half-Heusler TiPtGe(110) surface, 8.4 Å thin film; DFT (PBE); ionisation energy: 4.18 eV
sodium niobate (NaNbO$_3$), (10$\bar{1}$1) surface slab, ≈9-Å-thick layer; r2SCAN+D3(BJ)-ATM; electron affinity (EA): 2.45 eV
Li2TaNbO6 (space group R-3); AM05 (remark: doubtful: it includes the strain energy of another functional's geometry); formation energy: -2.65 eV atom⁻¹
Zr$_3$CN$_2$ (space group P$\bar{3}$m1, #164), point defect V$_\text{Zr}$ (q = 0) (next to 3 C and 3 N), cell size N$_{atoms}$ = 24; DFT (PBE); D(E) averaged from about 0.4 eV below to about 0.4 eV above E$_F$: 0.182 states/eV per atom
Si$_6$C$_5$Ge (space group Pmm2, #25); DFT (LDA); D(E) averaged from about 0.4 eV below to about 0.4 eV above E$_F$: 0.080 states/eV per atom
gallium oxide (Ga$_2$O$_3$) (space group P$\bar{1}$, #2), point defect V$_\text{Ga}$ (q = 0) (4-fold site), cell size N$_{atoms}$ = 30; DFT (PBE); net spin magnetisation per cell: 3 μB; largest atomic spin magnetic moment: 0.633 μB
Al (space group Fm-3m), (001) surface, 6.0 Å film; optB88-vdW; E$_{vac}$ − E$_F$: 4.57 eV; vs experimental value: work function = 4.41 eV (fcc, (001) face)
Ti$_2$PtNiSi$_2$(010) surface (space group P2$_1$/m, #11), 7.4 Å thin film; DFT (PBEsol); D(E) averaged from about 0.2 eV below to about 0.2 eV above E$_F$: 0.853 states/eV per atom
AgCrSeTe(11$\bar{2}$0) surface (space group R3m, #160), 3.8 Å thin film; DFT (LDA); largest atomic spin magnetic moment: 2.729 μB
TiSi$_3$O$_8$ (space group Immm, #71), point defect N$_\text{O}$ (site 2 of 3), site fraction 1/24; DFT (PBEsol); lattice parameter along the a axis: 5.546 Å; b-axis lattice constant: 6.053 Å; cell parameter along the c axis: 6.179 Å; average distance from the dopant site to its 3 nearest neighbors: 1.862 Å; atomic volume change ΔΩ/Ω$_0$: 0.686 %
Cu$_2$MnSn (space group Ama2, #40); DFT (PBE) (remark: not the ground state); computed bandgap energy: 0.00 eV
ordered AlSe$_{0.75}$S$_{0.25}$ (space group P3m1, #156), point defect Fe$_\text{Al}$ (site 2 of 4), site fraction 1/16; PBE+rVV10L+U (remark: doubtful); net spin magnetisation per cell: 4.999 μB
SnSi5 (space group P3m1), Bi substituting for Sn, 1 in 4; DFT (LDA) (remark: doubtful: it includes the strain energy of another functional's geometry); substitutional energy: 0.94 eV
tin monoxide (SnO) (space group Pmn2$_1$, #31), two-dimensional (2D) nanosheet, number of layers: 1; PBEsol+D3; ionisation energy: 5.36 eV; vs experimental value: SnO (P4/nmm): ionisation energy = 4.65 eV (film, p-type, measured in air, photoelectron spectroscopy in air)
antimony trisulfide (Sb$_2$S$_3$) (space group Pnma, #62), two-dimensional (2D) nanosheet, 2 layers thick; DFT (r2SCAN); computed E$_g$^dir: 1.593 eV; vs experimental value: bulk Sb2S3 (Pnma): smallest direct gap = 1.72 eV (single crystal, direct, optical absorption)
ordered W$_{0.75}$Mo$_{0.25}$Si$_2$ (space group P2/m, #10), point defect Ge$_\text{Si}$ (site 4 of 4), site fraction 1/16; DFT (PBE); substitutional energy: 0.74 eV
Sn$_3$PbS$_4$ (space group Pm$\bar{3}$m, #221); DFT (PBEsol); G$_{Hill}$: 32.24 GPa; Young's modulus (Voigt–Reuss–Hill average): 82.49 GPa; elastic stiffness c11: 152.2 GPa; elastic stiffness c12: 17.33 GPa; elastic stiffness c44: 18.69 GPa; Poisson's ratio (Voigt–Reuss–Hill average): 0.279
BaAgO$_2$, (001) surface slab, ~9 Å thick, indexed on the ordered crystal's axes; DFT (PBE); lattice parameter along the a axis: 3.906 Å; b-axis lattice constant: 17.46 Å; mean nearest-neighbour (NN) spacing: 2.209 Å; thickness d from the bottommost to the topmost atom: 6.896 Å
Sn$_2$PbGeSi$_8$ (space group Cm, #8); DFT (PBE); volume: 24.9 Å^3/atom
B1 cesium iodide(001) surface, 11.7 Å thin film; DFT (r2SCAN); electron affinity (EA): 1.12 eV; vs experimental value: CsI (Pm-3m): electron affinity = 0.1 eV
WMoSi4 (space group C2/m), (100) surface, 15.7 Å film; DFT (PBE); E$_{vac}$ − E$_F$: 4.48 eV
ordered InAs$_{0.5}$Sb$_{0.5}$ (space group P$\bar{4}$m2, #115), point defect In$_\text{Sb}$ (q = 0), pure-element reservoirs, 32-atom supercell; PET-OMat-S (machine-learned potential); defect formation energy: 1.26 eV
tungsten dinitride (WN$_2$) (space group Fd$\bar{3}$m, #227), point defect O$_\text{N}$, site fraction 1/16; hybrid DFT (HSE06) (remark: doubtful); net spin magnetisation per cell: 1 μB
Al$_2$NP(10$\bar{1}$0) surface (space group R$\bar{3}$m, #166), 4.6 Å thin film; revPBE (remark: doubtful: it includes the strain energy of another functional's geometry); surface energy: 0.34 J/m²